Calculations on tetragonal (P42/nmc) HfO2 with La on 3.12% of the cation sites and H on 1.56% of the anion sites (stress-free, one quasi-random Hf31LaO63H cell) with r²SCAN+rVV10 (remark: the tetragonal cell is distorted, and is tetragonal only on average) yield an effective coordination number (ECN) of La of 7.8, an average bond length of La of 2.408 angstrom, an effective coordination number (ECN) of Hf of 6.5, an average bond length of Hf of 2.129 angstrom, an effective coordination number (ECN) of O of 3.2 and an average bond length of O of 2.136 angstrom.
Calculations on tetragonal (P42/nmc) HfO2 with La on 12.5% of the cation sites and compensating vacancies on 3.12% of the O sites, with the dopants filling adjacent cation planes in turn, normal to the polar phase's c axis (stress-free, Hf28La4O62 cell) with r²SCAN+rVV10 (remark: the tetragonal cell is distorted, and is tetragonal only on average) yield an effective coordination number (ECN) of La of 7.3, an average bond length of La of 2.438 angstrom, an effective coordination number (ECN) of Hf of 6.5, an average bond length of Hf of 2.131 angstrom, an effective coordination number (ECN) of O of 3.2 and an average bond length of O of 2.146 angstrom.